First-principles data

Calculations on a (001) slab of K2Na2ThO4 (C2/m) (7.1 Å slab) with HSE06 yield an electron affinity of 0.84 eV.
With HISS+SOC, we obtain for a (11-20) slab of CsTlTe (P3m1) (9.9 Å slab) an electron affinity of 1.96 eV.